{"compound": "reaction cyclo[C(C(C)(CH2))CHCC(C)CHCH]* → CH2C(C)C(CHC)CHCHCC* on Ru(10-11)", "method": "rev-vdW-DF2", "d(C–C) at the saddle point for the bond being cleaved [Å]": 1.89, "abs(ν_imag) at the TS, rigid slab [cm⁻¹]": 483, "transition-state net Bader charge of the adsorbate [e]": -1.92, "zero-point energy contribution to the forward activation barrier [eV]": -0.09}
{"compound": "AlN (wurtzite), Mg content 8.33% and Hf content 8.33% of cation sites", "system": "stress-free, one quasi-random Al40Mg4Hf4N48 cell", "method": "GGA-PBEsol", "low-frequency dielectric constant for E ⊥ c, clamped cell": 8.86, "c-axis static dielectric constant, strain-clamped": 11.57}
{"compound": "Ir", "space_group": "No. 225", "system": "in uniaxial strain normal to (100), lateral lattice held", "method": "r2SCAN meta-GGA", "remark": "past the first instability in r2SCAN", "volume change at 12% tensile strain [%]": 12.0, "volume change at 15% tensile strain [%]": 15.0, "volume change at 18% tensile strain [%]": 18.0, "volume change at 21% tensile strain [%]": 21.0, "volume change at 24% tensile strain [%]": 24.0, "volume change at 27% tensile strain [%]": 27.0}
{"compound": "3C-SiC (F-43m) with Sb on 1.56% of the C sites (7.6×10²⁰ cm⁻³)", "system": "periodic array of neutral dopants, at the undoped r2SCAN lattice, no spin-orbit coupling", "method": "LAK on r²SCAN geometries", "remark": "not checked against measurements", "rms electron–impurity matrix element times supercell volume at momentum transfer 1.44 Å⁻¹, 0.00 eV from the band edge [eV Å³]": 170}
{"compound": "zinc-blende CdS", "system": "W substitutional on Cd", "method": "HSE06 hybrid DFT", "remark": "spin-orbit coupling matters here, and is left out; less sure for a partly filled d or f shell", "trap level Et − Ev (2+/+) [eV]": 1.79, "trap depth Ec − Et (2+/+) [eV]": 0.32}
{"compound": "beta-Si3N4", "space_group": "No. 176", "system": "Au interstitial, net spin 1 μB at charge -2 and 0 μB at charge -3", "method": "HISS", "remark": "one charge is never the lowest (negative U); such barriers missed their lab check, and real ones can be far lower", "classical electron capture barrier at charge -2 from the configuration coordinate diagram [eV]": 0.01, "Marcus electron-capture barrier, q = -2 [eV]": 0.01}
{"compound": "amorphous indium gallium zinc oxide with an atomic ratio of In:Ga:Zn = 4:2:3", "system": "O atom (bonded to 1 In and 2 Zn; to 1 In, 1 Ga and 2 Zn without the defect; 2.80 Å from the defect) at an O vacancy holding one H (charge +1; as H on metal; the missing O was bonded to 1 In, 1 Ga and 1 Zn; nearest metals Ga at 1.9 Å, Zn at 2.3 Å, In at 2.6 Å, Zn at 3.0 Å and In at 3.5 Å)", "method": "r2SCAN meta-GGA", "remark": "not checked against measurements; a learned potential made the glass; without the cell's charged background, about 0.2 eV higher per unit of positive charge; with the core hole its sign may differ", "initial-state O 1s core-level binding energy shift relative to the O average in the defect-free film [eV]": -0.58, "O 1s BE shift (initial state only, same atom, defective minus pristine) [eV]": -0.01}
{"compound": "a 4-atom Rh cluster on Rh(111)", "system": "unreacted with the surface", "method": "RPBE", "remark": "the same calculation in r2SCAN+rVV10 missed its lab check; its magnetic state differs between methods", "energy of the heaped or upright form less the flat-lying form [eV]": 0.84}
{"compound": "initially bare Al(111), after adsorbing 1.2 H per nm²", "system": "0.83 nm² cell", "method": "RPBE//r²SCAN+rVV10", "remark": "r2SCAN+rVV10 missed its lab check on level shifts", "WF [eV]": 3.98, "ΔΦ relative to the unmodified surface [eV]": -0.04}
{"compound": "bare W(110)", "system": "reaction MoCl5 → MoCl5* (between the inhibitors) at a full inhibitor layer of ethanol (bound by EtOH → C2H5O* + ½ H2; 6.7 per nm²), 1.48 nm² cell, gas at 10 Pa", "method": "transition-state theory on r²SCAN+rVV10", "remark": "not checked against measurements; each molecule is taken to wait as the bound ion; from a constrained structure, not a true saddle; the adsorbed precursor is ionized, so this holds only at about one per cell; the inhibitors move aside, over an unknown barrier; the top may be a constrained point on the way into the layer; with estimated vibrations", "log10 of the pre-exponential factor for the reaction from the adsorbed state in s⁻¹ at 400 °C": 12.2, "log k (base 10, k in s⁻¹) for the surface reaction from the adsorbed state at 400 °C": -1.4}
{"compound": "gaseous Rh(acac)(cod)", "system": "name: (acetylacetonato)(1,5-cyclooctadiene)rhodium", "method": "binary-encounter-Bethe (BEB) theory on Hartree-Fock orbitals with an ωB97M-V threshold", "remark": "not checked against measurements; Hartree-Fock's electronic state may differ from DFT's", "σ_max (total electron-impact ionization) [Å²]": 38.9, "incident electron energy at maximum ionization cross section [eV]": 78}
{"compound": "amorphous solid Cu65N35", "system": "melt-quenched", "method": "LDA on PBEsol geometries", "remark": "some light atoms bonded to each other; partly a metal with trapped N2 molecules; its elements have begun to separate, so it may depend on the cell's size; not fully relaxed; a learned potential made the glass", "g(EF) [states/(eV atom)]": 0.21}
{"compound": "otherwise clean Ge(001)-2×1 with one P atom as the first atom's dimer partner", "system": "reaction H* + H* → H2(g) (recombinative desorption) at neighbouring atoms of two dimers in one row (Ge-H and Ge-H), 2.56 nm² cell", "method": "transition-state theory on RPBE//r²SCAN+rVV10", "remark": "r2SCAN+rVV10 missed its lab check on barriers", "log10(k/s⁻¹) at 300 °C": 1.7, "log10(k/s⁻¹) at 400 °C": 3.4, "log10(k/s⁻¹) at 500 °C": 4.7}
{"compound": "gas-phase reaction Zn(C2H5)(hfac) → Zn(C2H5) + hfac", "system": "hfac: hexafluoroacetylacetonate", "method": "ωB97M-V//PBE0-D3(BJ)", "remark": "not checked against measurements", "reaction enthalpy ΔrH at T = 298 K [kJ/mol]": 428.7}
{"compound": "Ti segregated to the Σ3 (111)[1-10] symmetric tilt GB in body-centred cubic Mo", "system": "substituting for Mo, 2.91 solute atoms per nm²", "method": "r²SCAN + Landauer transport", "remark": "this method missed its lab check on pure metals' clean boundaries; the solute hardly binds there; the solute's site lies off the boundary plane; may not be converged", "solute-induced increase in specific grain boundary resistance [fΩ m²]": 0.017, "specific resistance (resistance × area) [fΩ m²]": 0.804, "electron reflection coefficient R (mean) [%]": 49.3, "area-normalised Landauer conductance, G/A [×10¹⁵ S/m²]": 0.6133}
{"compound": "SiC", "space_group": "No. 216", "system": "N_Si at the (110) APB, after sliding sideways from the ideal structure, charge +1", "method": "r2SCAN meta-GGA", "remark": "not checked against measurements; the reference site may not be converged", "segregation energy at the site closest to the fault plane (negative = bound) [eV]": -2.977}